Within r2SCAN, N6 Na3 Sc1 U2 (C2/m) is found to have a CBM effective mass of 7.30 m₀.